First-principles data

## Cl/Si(100) at a coverage of 3.4 nm⁻² (substrate initially bare with p(2×2) buckled dimers), recoil ejection of Cl from the surface, Cl recoil perpendicular to and away from the surface, outermost site, 1 Cl–Si surface bond, cell area 1.18 nm², 0 K
r2SCAN+rVV10 on r2SCAN geometries results
remark: the same calculation in r2SCAN missed its lab check on differences between elements' cohesive energies
single-point removal energy of neutral Cl with no geometry optimization: 4.17 eV